DFT results

Crystal & Case & Theory & Remark & Result \\
\hline
O vacancy in amorphous In–Ga–Zn–O with a cation ratio In:Ga:Zn of 2:3:1 & 174-atom sample no. 4 & HSE06 + transition-state theory with r²SCAN prefactors & a learned potential made the glass; not checked against measurements; corrected for the glass's own relaxation & trap-limited defect diffusivity at 100 °C as log10(D in cm²/s), EF at the CBM, trapping in charge state 0 -17.4; trap-limited defect diffusivity at 200 °C as log10(D in cm²/s), EF at the CBM, trapping in charge state 0 -13.9; trap-limited defect diffusivity at 300 °C as log10(D in cm²/s), EF at the CBM, trapping in charge state 0 -11.7; trap-limited defect diffusivity at 400 °C as log10(D in cm²/s), EF at the CBM, trapping in charge state 0 -10.1 \\
interstitial H in a non-crystalline In-Si-Zn mixed oxide (In:Si:Zn = 3:1:2 by moles of metal) & 145-atom sample no. 5 & HSE06 + transition-state theory with r²SCAN prefactors & a learned potential made the glass; the activation energy is too high, to judge by measurements on In-Ga-Zn oxides & log10 D (cm²/s) at 100 °C, q = +1 -17.2; log10 D (cm²/s) at 200 °C, q = +1 -13.9; log10 D (cm²/s) at 300 °C, q = +1 -11.7; log10 D (cm²/s) at 400 °C, q = +1 -10.2 \\